When a Fe substitutional on Rh in cubic GaRhV6 in Pm-3 (site fraction 1/4) is calculated with r2SCAN, the substitution energy is 1.17 eV.
When an In substitutional on Zn in tetragonal Zn4Zr3Se in I4/mcm (site fraction 1/16) is calculated with HSE06, the substitution energy is 0.29 eV.
We ran r2SCAN on F substituting for O in Ca4IrO6 in R-3c (1 in 24) and found that its substitution energy is -1.18 eV.
When a Ga substitutional on In in monoclinic InAg2Se2S in Cc (site fraction 1/6) is calculated with SevenNet-l3i5 (machine-learned potential), the substitution energy is -0.20 eV.
When Au substituting for Mg in MgTi2Sn in P4/mmm (1 in 8) is calculated with LDA (remark: doubtful: it includes the strain energy of another functional's geometry), the substitution energy is -0.79 eV.
We ran HSE06 on a vanadium substitutional on Hf in orthorhombic CrHfSi in Pnma (site fraction 1/8) and found that its substitution energy is 1.16 eV.
We ran MS0 on a Sb substitutional on Pd in tetragonal Pd2Ti in I4/mmm (site fraction 1/18) (remark: doubtful: it includes the strain energy of another functional's geometry) and found that its substitution energy is -0.67 eV.
We ran PBEsol+D3(BJ) on a Zn substitutional on Ga in monoclinic GaMgCa6 in C2/m (site fraction 1/4) (remark: doubtful: it includes the strain energy of another functional's geometry) and found that its substitution energy is 0.76 eV.